compound & space group & method & remark & result & experiment \\
\hline
BaInGe & P6$_3$/mmc & r2SCAN meta-GGA & - & calculated bandgap 0.00 eV & - \\
BaCuSb$_2$ & P4/nmm & r2SCAN meta-GGA & - & D$_{calc}$ 6.33 g/cm^3; energy above the convex hull of competing phases 48 meV atom⁻¹; cohesive energy E$_c$ 3.38 eV/atom; density of states at the Fermi level 0.48 per eV per atom & - \\
SrMnO$_2$ & R-3m & r²SCAN+U & - & largest site-resolved magnetic moment 4.35 μB; saturation magnetic polarisation J$_s$ 0.00 T; FM stabilisation energy against the most favourable competing order -2 meV per magnetic atom & - \\
Ra$_3$Dy$_4$O$_9$ & R32 & HSE06 hybrid DFT & 4f levels left out & calculated E$_g$^dir 4.36 eV & - \\
BaMnO$_2$ & I-42d & a learned potential, which relaxed it where DFT didn't & - & MLIP-relaxed volume 16.53 A^3/atom; energy of formation from structural optimisation using only a machine-learning force field -2.399 eV/atom; energy above the convex hull after relaxation with a machine-learned potential alone 99 meV atom⁻¹ & - \\
Cs2AlF5 & P4/mmm & DFT (PBEsol) & - & enthalpy of formation -3.25 eV/atom & - \\
Ca$_2$MgMo$_3$O$_8$ & C2/m & r²SCAN+U & - & D$_{calc}$ 4.68 g/cm^3; energy above the convex hull of competing phases 53 meV atom⁻¹ & - \\
BaCrTeO$_6$ & Cc & r²SCAN+U & - & enthalpy of formation -2.08 eV/atom & - \\
NaLiCu2S2 & Pmc21 & r2SCAN meta-GGA & - & enthalpy of formation -0.80 eV/atom & - \\
Fe2IrTcO8 & C2 & r2SCAN meta-GGA & - & largest site-resolved magnetic moment 3.60 μB; saturation magnetic polarisation J$_s$ 0.77 T; absolute value of the spin polarization at E$_F$ 18 %; FM stabilisation energy against the most favourable competing order 6 meV per magnetic atom & - \\
MgSc$_2$O$_4$ & Fd-3m & DFT (PBE) & - & total magnetic moment per atom 0.00 Bohr magnetons per atom & - \\
NiAs-type MgPo & - & HSEsol & - & calculated E$_g$^dir 0.94 eV; D$_{calc}$ 6.91 g/cm^3; energy above the convex hull of competing phases -348 meV atom⁻¹ & density 6.7 g/cm³ (NiAs type, calculated from lattice parameters) \\